Calculated properties

compound  space group  method  average partial charge on vanadium by Bader partitioning [e]  average partial charge on molybdenum by Bader partitioning [e]  average partial charge on selenium by Bader partitioning [e]  average partial charge on sulfur by Bader partitioning [e]
V2MoSe4S2  P3m1  r2SCAN+rVV10  1.34  1.35  -0.67  -0.68